First-principles data

Formula	Symmetry	Functional	net magnetic moment (non-collinear calculation) [μB per formula unit]
MgTi₃V₉O₁₆	No. 166	r2SCAN+U, by a search for non-collinear orders	0.00
NiOs₂O₆	No. 136	r2SCAN+U, by a search for non-collinear orders	1.35
Cu5FeSc6O13	P-6m2	r2SCAN+U, by a search for non-collinear orders	0.00
LiFe₃Mo₂O₈	No. 12	r2SCAN+U, by a search for non-collinear orders	2.13